Computed values

Crystal & System & Theory & Remark & Result \\
\hline
CuAu-ordered GaAlAs₂ & Bi substituting for Al, an ordered alloy & G0W0@r²SCAN + r²SCAN relaxation energies & spin-orbit coupling matters here, and is left out; not converged with the cell's size; not checked against measurements & transition level above valence band (+2/+1) 0.49 eV; transition level above valence band (+1/0) 1.04 eV \\
freestanding HfO₂ membrane with (001) faces and 2 cation layers, derived from the centrosymmetric Pbcn polymorph & indexed on a 4.9 × 5.7 × 5.2 Å cell, bare & r²SCAN+rVV10 & not checked against measurements & energy of the crystal that it was cut from relative to the bulk monoclinic (P21/c) phase 120.4 meV per cation \\
an isolated pair of neutral Be and Ta atoms & lowest electronic state found, relative to the separate atoms & scalar-relativistic r²SCAN & not checked against measurements; lacks spin-orbit coupling, which matters here & interaction energy (0.7 Å apart) 156.8 eV; interaction energy (0.8 Å apart) 95.24 eV; interaction energy (0.9 Å apart) 58.20 eV; interaction energy (1 Å apart) 35.84 eV; interaction energy (1.1 Å apart) 22.43 eV; interaction energy (1.2 Å apart) 14.41 eV \\
post-reaction complex for the gas-phase silyl transfer InF₃ + SiH₄ → In(SiH₃)F₂ + HF & singlet & PBE0-D3(BJ)//ωB97X-D3(BJ) & not checked against measurements & enthalpy at 298 K relative to the separated reactants -92.0 kJ/mol \\
InGaZnO₄ in the amorphous phase & O atom (bonded to 2 In and 1 Ga; 3.39 Å from the defect) at interstitial H (charge -1; as H on metal; nearest metals In at 2.1 Å, In at 2.1 Å, Zn at 2.7 Å, Ga at 2.7 Å and In at 2.7 Å) & HSE06 on r²SCAN geometries & such values missed their lab check; a learned potential made the glass; usually not the lowest form at this charge & quadrupole coupling C_Q of ¹⁷O -4.17 MHz \\
a-In–Ga–Zn–O with cation ratio In:Ga:Zn = 2:3:1 & Ga atom (bonded to 5 O at 1.88 to 2.11 Å), defect-free, quenched sample 1 & r2SCAN meta-GGA & such values missed their lab check; a learned potential made the glass & quadrupole coupling C_Q of ⁷¹Ga -9.3 MHz; field-gradient asymmetry η 0.83 \\
CF₃COOH on unpassivated NiSi(010) in Pnma notation (short axis = b) & coverage 0.89 per nm², intact & vdW-DF2 & not checked against measurements; the thin slab distorts; the surface is metastable, as it has a lower form; at best metastable, as a reacted form is lower in r2SCAN+rVV10 & adsorption energy (negative if bound) -1.43 eV \\
antipolar orthorhombic (Pbca) Hf₀.₅Zr₀.₅O₂ doped with 6.25 cat.% Ge & clamped to the polar phase's (111) plane at +1% biaxial strain, in its own lowest orientation, one quasi-random Hf15Zr15Ge2O64 cell & r2SCAN meta-GGA & not checked against measurements & energy relative to the polar Pca21 film 36.3 meV per formula unit \\
low-cristobalite SiO₂(101) with 4.9 single silanol groups per square nanometre & reaction Ga-O-H* + Hf(NMe2)4 → Ga-O-Hf(NMe2)3* + HNMe2 (next cycle's ligand exchange; following O-H* + GaMe3 → O-GaMe2* + CH4 and then O-GaMe2* + H2O → O-GaMe(OH)* + CH4 and then O-GaMe(OH)* + H2O → O-Ga(OH)2* + CH4; the grafted Ga is bonded to one O and one OH of the surface), 1.63 nm² cell & r²SCAN+rVV10 & not checked against measurements & reaction energy (from the separated reactants to the separated products, at the best site found) -1.71 eV \\
amorphous Ta₂O₅ with 4.7 OH/nm² & H2 adsorbed on a full inhibitor layer of aniline (bound by aniline + OH* → C6H6N* + H2O; 3.9 per nm²), 1.27 nm² cell, gas at 10 Pa & transition-state theory on optB88-vdW//r²SCAN+rVV10 & r2SCAN+rVV10 missed its lab check on layers' densities and losses; one patch of a glass that a learned potential made; the slab has a lower form & log10 of the equilibrium fractional coverage by the intact molecule, ignoring reactions (250 °C) -8.9 \\
bare Ru(0001) & Cu atom (in C5H7CuO2; bonded to O, and to 3 Ru of the surface) of the adsorbed product of the step Cu(acac)2 → Cu(acac)* + acac*, coverage 0.99 per nm² & RPBE ΔSCF on r²SCAN+rVV10 geometries & its lab check passed, but had no case like this; its calibration, in a metal, may not carry over; the product may have lower forms; less sure for a transition metal in a compound & core-level Cu 2p3/2 binding energy (from the Fermi level, calibrated to one measured line) 932.11 eV \\
a shorted capacitor of wurtzite AlN (0001) between Mo(110) electrodes & 12 cation planes thick, bcc Mo strained to fit the film, abrupt single-domain model & PBEsol on r²SCAN+rVV10 geometries & not checked against measurements & out-of-plane electric field in the film (negative if it opposes the polarization) 2.2 MV/cm \\